formula  space group  system  method  remark  Fermi contact hyperfine coupling of ¹⁰³Rh [MHz]  anisotropic ¹⁰³Rh hyperfine constant b (A∥ = a + 2b) [MHz]
HfZrO4  Pc  Rh on Hf's site, polar orthorhombic phase, Hf and Zr in alternate (001) planes, charge -2, spin 1/2, about C1 symmetry, nucleus: Rh with 5 O at 2.08 to 2.26 Å, part of the defect and with the most spin  HSE  transition-metal guests' couplings missed their lab check; the orbital term is left out, and may be large  6.02  -23.5
m-zirconium dioxide  -  Rh incorporated on the Zr sublattice (Rh_Zr), charge -2, spin 1/2, about C1 symmetry, nucleus: Rh with 5 O at 2.02 to 2.19 Å, part of the defect and with the most spin  PBEsol on HSE06 geometries  transition-metal guests' couplings missed their lab check; this charge is never the stable one; the orbital term is left out, and may be large  21.2  -21.3